tetragonal RhAl7 [P4/mmm, No. 123] was studied in TPSS, where its cell volume per atom equals 15.3 A^3/atom.
alpha-Ti [P63/mmc] (+2.4% biaxial strain in the (10-10) plane) was studied in PET-MAD-S 1.6 (machine-learned potential) (remark: without LO-TO splitting), where its highest-frequency Γ mode without LO–TO splitting equals 154 cm^-1.